Relaxed structures from a DFT study of interstitial Cu at the Al core of the 30° Shockley partial in AlAs (F-43m)

They can include metastable forms and reference structures, such as a clean host or a free molecule. Learned potentials proposed many of the starting structures, and made any amorphous part.

The defect in the dipole's cell (Al288As288Cu, charge +1), relaxed in r2SCAN:
577
Lattice="21.4726 -19.6914 0.9582 20.3661 19.6914 -0.876 0 0 16.0645" pbc="T T T"
As 12.514 9.419 -0.375
Al 14.852 10.23 -0.254
Al 28.769 10.238 -0.314
As 17.216 6.143 -0.206
As 24.185 6.135 -0.176
Al 19.54 6.954 -0.173
Al 26.496 6.951 -0.229
As 19.514 9.411 -0.186
As 26.465 9.405 -0.234
Al 21.834 10.225 -0.182
As 14.879 12.694 -0.227
Al 17.213 13.51 -0.153
Al 24.149 13.499 -0.176
Al 24.247 3.682 -0.119
As 21.835 12.683 -0.145
As 17.278 15.97 -0.063
As 24.171 15.958 -0.099
Al 15.236 0.418 0.038
Al 22.056 0.405 0.03
Al 19.611 16.806 -0.041
As 12.993 -0.46 0.126
Al 13.014 -2.923 0.281
Al 26.895 -2.89 0.261
As 29.342 -6.95 0.386
As 31.711 -3.613 0.407
Al 10.744 -6.308 0.465
Al 31.68 -6.098 0.483
As 10.778 -3.896 0.471
As 8.401 -7.013 0.593
Al 6.103 -2.9 0.711
Al 34.068 -2.818 0.836
As 6.15 -0.427 0.851
Al 3.911 0.444 0.958
As 41.28 -0.422 1.064
Al 38.98 0.412 1.128
As 34.215 -0.374 1.226
As 4.236 2.888 1.207
Al 6.596 3.686 1.273
As 6.653 6.148 1.374
Al 34.548 3.752 1.477
As 34.585 6.2 1.512
As 32.238 3.019 1.635
Al 8.999 6.934 1.554
Al 11.348 10.261 1.612
As 11.439 2.82 1.664
As 13.706 6.14 1.708
Al 29.957 7.011 1.657
As 29.939 9.455 1.675
As 9.597 -0.614 1.757
Al 13.762 3.681 1.783
Al 27.724 3.694 1.84
As 20.706 6.135 1.842
As 27.663 6.149 1.772
Al 16.038 6.956 1.789
Al 23.022 6.951 1.832
As 16.022 9.415 1.767
As 22.992 9.407 1.822
Al 18.351 10.23 1.82
Al 25.307 10.22 1.783
As 25.299 12.676 1.815
As 18.455 2.862 1.891
As 25.422 2.863 1.888
Al 20.77 3.68 1.903
As 18.366 12.69 1.857
Al 20.689 13.51 1.873
Al 23.06 16.804 1.936
As 23.255 -0.426 2.032
As 30.086 -0.439 1.952
Al 25.548 0.416 2.024
As 20.741 15.97 1.96
As 16.302 -0.415 2.101
Al 11.786 0.405 2.054
Al 18.603 0.411 2.054
As 18.76 -16.817 2.207
Al 21.075 -15.987 2.169
As 21.143 -13.527 2.247
As 21.076 -3.693 2.181
Al 16.435 -2.871 2.211
Al 23.39 -2.881 2.19
Al 16.529 -12.689 2.308
Al 23.466 -12.71 2.256
As 16.531 -10.234 2.332
As 23.489 -10.249 2.284
Al 18.844 -9.422 2.286
Al 25.816 -9.438 2.328
As 18.821 -6.964 2.268
As 25.809 -6.975 2.3
Al 21.136 -6.151 2.252
As 14.138 -3.706 2.308
As 28.103 -3.698 2.29
Al 30.427 -2.843 2.33
Al 32.223 0.67 2.308
Al 14.18 -6.165 2.351
Al 28.135 -6.159 2.374
Al 9.564 -3.015 2.397
As 30.496 -10.277 2.469
Al 11.895 -9.45 2.465
As 11.88 -7.002 2.497
As 32.843 -6.951 2.521
Al 7.24 -6.204 2.613
Al 35.189 -6.161 2.73
As 7.254 -3.754 2.669
Al 7.501 0.416 2.737
As 35.248 -3.7 2.822
Al 37.602 -2.885 2.913
As 2.843 -0.423 2.974
Al 0.552 0.42 3.032
As 37.823 -0.431 3.114
Al 35.525 0.376 3.215
As 7.819 2.826 3.266
As 35.667 2.857 3.443
Al 33.434 7 3.54
Al 10.187 3.592 3.606
As 10.181 6.077 3.591
As 12.514 9.416 3.643
Al 31.147 3.83 3.675
As 31.104 6.26 3.661
Al 12.511 6.94 3.695
Al 28.779 10.249 3.698
As 14.942 2.858 3.831
As 28.89 2.863 3.83
As 17.211 6.135 3.812
As 24.192 6.137 3.836
Al 19.536 6.951 3.844
Al 26.501 6.964 3.784
As 19.515 9.409 3.829
As 26.471 9.418 3.78
Al 14.849 10.233 3.764
Al 21.836 10.228 3.834
As 14.871 12.698 3.792
Al 24.164 13.51 3.839
As 21.946 2.858 3.917
Al 17.273 3.677 3.881
Al 24.251 3.681 3.893
As 21.847 12.689 3.87
Al 17.205 13.51 3.868
As 24.219 15.975 3.915
As 26.695 -0.426 4.04
Al 22.09 0.405 4.033
Al 28.996 0.39 3.986
As 17.262 15.97 3.964
Al 19.593 16.804 3.98
As 19.794 -0.42 4.051
Al 15.081 0.411 4.077
As 22.223 -16.811 4.171
Al 17.604 -15.993 4.23
Al 24.553 -15.983 4.181
As 17.606 -3.696 4.214
As 24.572 -3.7 4.217
Al 19.91 -2.875 4.181
As 12.746 -0.427 4.191
As 17.669 -13.528 4.3
As 24.626 -13.523 4.267
Al 19.984 -12.707 4.263
Al 26.959 -12.711 4.331
As 20 -10.245 4.291
As 26.995 -10.244 4.348
Al 22.32 -9.43 4.288
As 15.354 -6.974 4.342
As 22.304 -6.97 4.268
Al 17.661 -6.153 4.279
Al 24.627 -6.16 4.294
Al 12.956 -2.882 4.301
Al 26.891 -2.875 4.257
As 13.07 -10.251 4.441
Al 15.376 -9.427 4.352
As 29.347 -6.951 4.4
As 31.711 -3.592 4.396
Al 29.33 -9.43 4.453
Al 10.689 -6.147 4.489
Al 31.677 -6.083 4.493
As 10.645 -3.656 4.502
As 8.394 -6.991 4.608
Al 6.175 -2.898 4.723
Al 34.093 -2.85 4.833
As 6.437 -0.432 4.817
Al 4.095 0.413 4.944
Al 32.29 0.671 4.896
As 41.217 -0.424 5.094
Al 38.923 0.414 5.165
As 4.267 2.87 5.214
As 34.427 -0.442 5.257
Al 6.614 3.676 5.272
As 6.663 6.141 5.378
Al 34.573 3.759 5.475
As 34.595 6.205 5.529
Al 9.004 6.934 5.563
Al 11.347 10.265 5.626
As 11.395 2.791 5.705
As 32.283 3.002 5.653
As 13.694 6.121 5.729
Al 29.949 7.023 5.683
As 29.936 9.465 5.695
Al 13.738 3.656 5.809
Al 27.712 3.694 5.818
As 27.659 6.151 5.783
Al 16.029 6.946 5.805
Al 23.024 6.949 5.844
As 16.019 9.408 5.781
As 22.992 9.404 5.837
Al 18.349 10.225 5.835
Al 25.306 10.216 5.8
As 25.294 12.67 5.836
As 18.462 2.862 5.904
As 25.412 2.862 5.903
Al 20.777 3.679 5.915
As 20.709 6.134 5.856
As 18.368 12.685 5.869
Al 20.691 13.509 5.885
Al 23.066 16.809 5.938
As 30.286 -0.363 5.975
Al 18.621 0.41 6.035
Al 25.52 0.407 6.02
As 20.748 15.969 5.966
As 16.326 -0.421 6.053
As 23.229 -0.426 6.064
As 18.746 -16.815 6.225
Al 21.065 -15.985 6.187
As 21.073 -3.695 6.203
Al 16.437 -2.876 6.209
Al 23.386 -2.879 6.203
As 21.139 -13.524 6.264
Al 16.535 -12.685 6.323
Al 23.461 -12.702 6.273
As 23.491 -10.24 6.299
Al 18.845 -9.421 6.305
Al 25.819 -9.428 6.344
As 18.819 -6.963 6.291
As 25.819 -6.964 6.313
Al 21.134 -6.152 6.27
As 14.14 -3.713 6.286
As 28.125 -3.671 6.287
Al 30.453 -2.796 6.329
Al 11.655 0.391 6.272
As 16.533 -10.231 6.354
Al 11.895 -9.452 6.448
As 11.883 -7.007 6.443
Al 14.185 -6.17 6.35
Al 28.149 -6.139 6.382
As 30.498 -10.279 6.482
As 32.838 -6.946 6.534
Al 7.235 -6.216 6.641
Al 9.536 -3.011 6.634
As 7.231 -3.77 6.723
Al 35.183 -6.159 6.756
As 35.231 -3.697 6.859
Al 37.584 -2.879 6.939
As 2.872 -0.415 6.92
Al 0.574 0.42 7.002
Al 7.367 0.441 6.96
As 37.774 -0.42 7.173
As 9.54 -0.605 7.257
Al 35.479 0.438 7.295
As 7.78 2.861 7.304
As 35.667 2.894 7.47
Al 10.165 3.61 7.636
As 10.173 6.089 7.61
Al 33.429 7.009 7.552
Al 31.123 3.774 7.656
As 31.112 6.221 7.665
Al 12.507 6.944 7.711
As 12.513 9.42 7.657
Al 28.769 10.239 7.718
As 14.965 2.86 7.843
As 28.856 2.89 7.83
As 17.217 6.143 7.827
Al 26.498 6.951 7.8
As 19.514 9.41 7.846
As 26.465 9.405 7.798
Al 14.851 10.23 7.779
As 14.878 12.693 7.805
Al 29.029 0.445 7.913
As 21.944 2.857 7.937
Al 17.284 3.689 7.892
Al 24.25 3.685 7.902
As 24.185 6.137 7.854
Al 19.54 6.954 7.858
Al 21.834 10.225 7.85
As 21.835 12.682 7.887
Al 17.212 13.509 7.88
Al 24.149 13.499 7.856
As 24.172 15.958 7.933
As 26.734 -0.419 8.011
As 17.277 15.969 7.97
Al 19.611 16.806 7.992
As 19.756 -0.417 8.078
Al 15.237 0.418 8.069
Al 22.061 0.404 8.054
As 22.229 -16.811 8.178
Al 24.56 -15.986 8.185
As 17.588 -3.69 8.232
As 24.581 -3.695 8.226
Al 19.897 -2.872 8.196
Al 26.901 -2.87 8.25
As 12.993 -0.459 8.158
Al 17.612 -15.986 8.254
As 17.672 -13.523 8.319
As 24.629 -13.525 8.273
Al 19.986 -12.704 8.281
Al 26.965 -12.721 8.34
As 20.004 -10.243 8.308
Al 22.323 -9.428 8.305
As 22.309 -6.968 8.283
Al 24.631 -6.155 8.304
Al 17.65 -6.148 8.296
Al 13.015 -2.923 8.313
As 26.996 -10.252 8.361
Al 15.365 -9.422 8.369
As 15.338 -6.965 8.362
As 29.343 -6.955 8.413
As 31.693 -3.6 8.41
As 13.05 -10.228 8.457
Al 29.329 -9.434 8.466
Al 10.744 -6.307 8.497
Al 31.672 -6.087 8.509
As 10.779 -3.896 8.503
As 8.401 -7.012 8.625
Al 6.103 -2.9 8.744
Al 34.053 -2.825 8.858
As 6.151 -0.427 8.883
Al 3.912 0.444 8.991
As 41.281 -0.422 9.098
As 34.225 -0.38 9.248
Al 38.983 0.412 9.161
As 4.237 2.888 9.24
Al 6.596 3.687 9.305
As 6.654 6.148 9.406
Al 34.552 3.753 9.503
As 34.586 6.201 9.542
Al 9 6.934 9.586
Al 11.348 10.265 9.643
As 11.44 2.82 9.697
As 32.237 3.034 9.657
As 13.706 6.14 9.741
Al 29.956 7.016 9.686
As 29.938 9.459 9.708
As 9.597 -0.613 9.789
Al 13.762 3.681 9.815
As 27.664 6.148 9.803
Al 16.038 6.956 9.822
As 16.023 9.415 9.799
Al 25.307 10.22 9.815
As 25.3 12.675 9.847
As 18.455 2.863 9.922
As 25.42 2.878 9.922
Al 20.77 3.681 9.932
Al 27.727 3.692 9.854
As 20.706 6.135 9.874
Al 23.022 6.952 9.863
As 22.993 9.407 9.855
Al 18.351 10.229 9.852
As 18.366 12.689 9.889
Al 20.689 13.509 9.906
As 30.079 -0.438 9.953
Al 25.533 0.435 9.956
As 20.742 15.969 9.992
Al 23.061 16.804 9.969
As 16.303 -0.414 10.133
As 23.252 -0.423 10.07
Al 11.786 0.406 10.086
Al 18.603 0.411 10.084
As 18.761 -16.817 10.24
Al 21.076 -15.987 10.202
As 21.077 -3.692 10.213
Al 16.436 -2.871 10.242
Al 23.391 -2.879 10.209
As 21.143 -13.527 10.279
Al 16.53 -12.688 10.339
Al 23.466 -12.71 10.287
As 23.49 -10.248 10.315
Al 18.845 -9.422 10.318
As 18.821 -6.964 10.301
As 25.809 -6.974 10.327
Al 21.136 -6.151 10.281
As 14.139 -3.705 10.341
As 28.103 -3.697 10.295
Al 30.426 -2.84 10.348
Al 32.22 0.674 10.265
As 16.531 -10.233 10.364
Al 25.816 -9.438 10.357
Al 14.181 -6.165 10.383
Al 28.136 -6.16 10.392
Al 9.564 -3.015 10.429
As 30.497 -10.278 10.5
Al 11.895 -9.448 10.496
As 11.88 -7.001 10.529
As 32.841 -6.945 10.549
Al 7.24 -6.205 10.645
As 7.255 -3.754 10.701
Al 35.188 -6.16 10.761
As 35.242 -3.698 10.848
Al 7.501 0.416 10.769
Al 37.599 -2.886 10.944
As 2.843 -0.423 11.008
As 37.82 -0.431 11.147
Al 0.552 0.42 11.066
Al 35.523 0.374 11.244
As 7.819 2.826 11.298
As 35.664 2.856 11.474
Al 10.188 3.592 11.638
As 10.182 6.077 11.623
Al 33.436 7.001 11.57
Al 31.152 3.839 11.702
As 31.103 6.266 11.692
Al 12.511 6.94 11.726
As 12.514 9.417 11.674
Al 28.779 10.248 11.731
As 17.211 6.135 11.844
Al 26.501 6.962 11.814
As 26.471 9.417 11.813
Al 14.849 10.234 11.796
As 14.87 12.7 11.824
As 14.942 2.858 11.863
As 28.89 2.879 11.866
Al 17.273 3.677 11.913
Al 24.245 3.686 11.924
As 24.191 6.139 11.869
Al 19.536 6.951 11.876
As 19.515 9.409 11.862
Al 21.836 10.228 11.867
As 21.847 12.688 11.902
Al 17.205 13.511 11.9
Al 24.164 13.51 11.872
As 24.219 15.974 11.947
As 26.655 -0.407 12.042
Al 29.021 0.423 11.976
As 21.943 2.861 11.95
As 17.26 15.971 11.995
Al 19.592 16.804 12.012
As 19.791 -0.419 12.084
Al 15.081 0.41 12.108
Al 22.083 0.41 12.064
As 22.223 -16.811 12.204
Al 24.553 -15.983 12.213
As 17.606 -3.696 12.246
Al 19.91 -2.874 12.212
Al 26.867 -2.901 12.239
As 12.746 -0.427 12.223
Al 17.603 -15.994 12.262
As 17.668 -13.529 12.332
As 24.627 -13.523 12.299
Al 19.983 -12.707 12.295
As 19.999 -10.245 12.324
Al 22.319 -9.432 12.319
As 22.302 -6.97 12.299
Al 17.661 -6.153 12.311
Al 24.625 -6.166 12.319
As 24.556 -3.705 12.251
Al 12.956 -2.882 12.334
Al 26.96 -12.711 12.363
As 26.995 -10.243 12.379
Al 15.376 -9.427 12.384
As 15.354 -6.974 12.375
As 29.351 -6.95 12.421
As 31.707 -3.587 12.423
As 13.07 -10.25 12.473
Al 29.332 -9.434 12.484
Al 10.689 -6.147 12.521
Al 31.683 -6.083 12.525
As 10.645 -3.656 12.534
As 8.394 -6.991 12.641
Al 6.175 -2.898 12.755
As 6.437 -0.432 12.849
Al 32.327 0.711 12.834
Al 34.093 -2.852 12.861
Al 4.096 0.413 12.976
As 41.214 -0.423 13.127
Al 38.92 0.415 13.198
As 4.267 2.871 13.247
As 34.417 -0.442 13.292
Al 6.614 3.676 13.304
As 6.663 6.141 13.41
Al 34.574 3.758 13.507
As 34.593 6.204 13.561
Al 9.004 6.933 13.596
As 11.395 2.79 13.737
As 32.278 3.003 13.684
Al 29.951 7.021 13.719
As 29.936 9.462 13.729
Al 11.349 10.264 13.657
Al 13.738 3.656 13.841
As 13.694 6.122 13.761
As 27.658 6.152 13.817
Al 16.029 6.946 13.837
As 16.019 9.408 13.812
Al 25.306 10.216 13.832
Cu 28.113 -1.171 13.879
As 18.461 2.862 13.936
As 25.408 2.869 13.937
Al 20.774 3.681 13.95
Al 27.708 3.698 13.857
As 20.708 6.135 13.889
Al 23.023 6.95 13.878
As 22.992 9.404 13.87
Al 18.349 10.225 13.867
As 18.368 12.685 13.901
As 25.294 12.669 13.868
Al 20.691 13.509 13.917
As 20.747 15.97 13.997
Al 23.066 16.809 13.969
As 16.324 -0.421 14.085
As 23.213 -0.43 14.098
As 30.372 -0.344 14.086
Al 18.618 0.41 14.068
Al 25.487 0.422 14.056
Al 21.065 -15.985 14.22
As 21.07 -3.696 14.237
Al 16.436 -2.877 14.242
Al 23.38 -2.881 14.243
As 18.745 -16.815 14.257
As 21.139 -13.524 14.296
Al 23.461 -12.702 14.305
As 23.491 -10.239 14.331
Al 18.845 -9.422 14.338
As 18.819 -6.964 14.323
As 25.814 -6.961 14.346
Al 21.134 -6.154 14.303
As 14.14 -3.714 14.318
As 28.137 -3.675 14.34
Al 11.655 0.391 14.305
Al 16.534 -12.686 14.355
As 16.532 -10.232 14.386
Al 25.82 -9.432 14.377
Al 14.184 -6.171 14.383
Al 28.152 -6.186 14.405
Al 30.509 -2.82 14.4
As 30.498 -10.278 14.514
Al 11.895 -9.453 14.48
As 11.882 -7.007 14.475
As 32.841 -6.946 14.566
Al 7.235 -6.216 14.674
Al 9.536 -3.011 14.667
Al 35.185 -6.157 14.788
As 7.231 -3.77 14.756
As 35.23 -3.694 14.891
Al 37.584 -2.877 14.971
As 2.872 -0.415 14.951
Al 0.573 0.42 15.033
Al 7.367 0.441 14.992
As 37.764 -0.418 15.205
As 9.54 -0.605 15.289
Al 35.468 0.441 15.337
As 7.78 2.861 15.336
As 35.664 2.897 15.505
As 10.173 6.089 15.642
Al 33.429 7.007 15.587
Al 10.165 3.61 15.668
Al 31.125 3.764 15.704
As 31.113 6.212 15.698
Al 12.507 6.943 15.743
As 14.964 2.86 15.876
As 28.85 2.899 15.87
Al 17.283 3.689 15.925
As 26.731 -0.422 16.048
Al 29.048 0.467 16.013
As 21.941 2.858 15.97
As 19.753 -0.417 16.111
As 22.229 -16.811 16.21
Al 24.56 -15.986 16.217
Al 19.895 -2.872 16.232
Al 17.61 -15.986 16.286
As 24.629 -13.525 16.306
Al 19.986 -12.705 16.314
As 20.004 -10.244 16.34
Al 22.323 -9.429 16.338
As 22.309 -6.968 16.316
Al 24.63 -6.158 16.346
Al 17.649 -6.149 16.329
As 17.587 -3.69 16.265
As 24.575 -3.697 16.263
As 17.671 -13.524 16.351
Al 26.965 -12.722 16.372
As 26.995 -10.252 16.394
Al 15.364 -9.424 16.402
As 15.337 -6.966 16.394
As 13.049 -10.23 16.49
Al 29.329 -9.435 16.499
